Simulation summary

According to r2SCAN+rVV10, zinc-blende AlSb (110)/tetragonal CuGaTe2 (110) (remark: this method missed its lab check) has a conduction band offset ΔE_c (positive if lower in CuGaTe2) of 0.50 eV.

At the r2SCAN+rVV10 with dielectric-dependent hybrid r2SCAN band edges level, tetragonal CuInS2 (110)/cubic GaAs (110) (remark: this method missed its lab check) shows a conduction band offset ΔE_c (positive if lower in GaAs) of -0.54 eV.

At the r2SCAN+rVV10 with dielectric-dependent hybrid r2SCAN band edges level, zinc-blende BeTe (100)/cubic GaAs (100), coincidence cell 2 (remark: this method missed its lab check) shows a conduction band offset ΔE_c (positive if lower in GaAs) of 1.32 eV.

At the r2SCAN+rVV10 with HSE06 band edges level, zinc-blende ZnTe (100)/cubic InP (100), coincidence cell 2 (remark: this method missed its lab check) shows a conduction band offset ΔE_c (positive if lower in InP) of 1.26 eV.